Computed values

compound & symmetry & theory & result \\
\hline
ordered NiSe$_{0.5}$S$_{0.5}$ & P$\bar{6}$m2 & r2SCAN linear response & width of the magnon spectrum calculated by linear response 333 meV; linear-response Curie–Weiss temperature Θ$_{CW}$ -525 K; spin-wave velocity (linear response) 106.8 km/s \\
Sr$_2$Co$_2$O$_5$ & Pmmm & r2SCAN linear response & width of the magnon spectrum calculated by linear response 195 meV; linear-response Curie–Weiss temperature Θ$_{CW}$ -1126 K; spin-wave velocity (linear response) 78.1 km/s \\
InTiCl3 & C2/c & r2SCAN linear response & width of the magnon spectrum calculated by linear response 175 meV; spin-wave velocity (linear response) 83.1 km/s \\
BaMnCl$_5$ & Pmmm & r2SCAN linear response & width of the magnon spectrum calculated by linear response 37 meV; linear-response Curie–Weiss temperature Θ$_{CW}$ -254 K; spin-wave velocity (linear response) 26.9 km/s \\